{"formula": "Mg2HgZnTe4", "sg": "P-4m2, tetragonal", "case": "gallium replacing zinc, 1 out of 4", "xc": "HSE", "remark": "doubtful: it includes the strain energy of another functional's geometry", "substitutional energy [eV]": 1.18}
{"formula": "Al4N2AsP", "sg": "Cc", "xc": "HSE03", "calculated band gap Eg [eV]": 0.30}
{"formula": "manganese aluminum", "sg": "P4/mmm, tetragonal", "case": "gallium replacing aluminum, dopant: Ga, 5%", "xc": "r²SCAN", "D(E) averaged from about 0.4 eV below to about 0.4 eV above EF [states/eV per atom]": 0.477, "spin polarization near the Fermi level [%]": -44.91, "net spin magnetization integrated over the cell [μ_B]": 50.19, "maximum site-projected spin moment [μ_B]": 2.594}
{"formula": "HfTaS2TeSe", "case": "ultrathin sheet", "xc": "r²SCAN", "average nearest-neighbor distance [Å]": 2.565, "separation of the outermost nuclei along the surface normal [Å]": 3.824, "lattice constant a [Å]": 7.216, "cell length b [Å]": 12.53, "mean nearest-neighbour (NN) distance of selenium for a coordination number of 3 [Å]": 2.633, "mean nearest-neighbour (NN) distance of tellurium for a coordination number of 3 [Å]": 2.830}
{"formula": "Au2Ag", "sg": "I41/amd, tetragonal", "case": "neutral gold vacancy (next to 4 Ag and 8 Au), supercell size: 24 atoms, chemical potential limit: Ag-rich", "xc": "PET-OMAD-S (machine-learned potential)", "ΔEf [eV]": 0.67}
{"formula": "(100) InRhO3 perovskite surface", "case": "10.8-Å-thick slab", "xc": "HSE", "calculated Eg^dir [eV]": 1.913}
{"formula": "(10-11) Be2Zr surface", "sg": "P6/mmm, hexagonal", "case": "9.2-Å-thick slab", "xc": "r²SCAN", "D(E) averaged from about 0.2 eV below to about 0.2 eV above EF [states/eV per atom]": 0.533}
{"formula": "PdCu4Sb", "sg": "F-43m", "case": "Co substituting for Cu, 1 in 16", "xc": "GGA-PBEsol", "substitutional energy [eV]": 0.66}
{"formula": "Pd8AuSn2", "sg": "P-1, triclinic", "xc": "HSE12", "D(E) averaged from about 0.4 eV below to about 0.4 eV above EF [states/eV per atom]": 0.280}
{"formula": "LuScTa2O8", "sg": "P2, monoclinic", "xc": "r²SCAN", "ΔEf [eV/atom]": -3.52}
{"formula": "IrNiO4", "sg": "I41md, tetragonal", "xc": "LDA", "D(E) averaged from about 0.4 eV below to about 0.4 eV above EF [states/eV per atom]": 0.672, "maximum site-projected spin moment [μ_B]": 0.000}
{"formula": "HfTa3C2", "sg": "P63/mmc, hexagonal", "case": "neutral interstitial oxygen atom, relative to the pure elements, supercell of 48 atoms", "xc": "HSE", "remark": "doubtful: it includes the strain energy of another functional's geometry", "ΔEf [eV]": -4.50}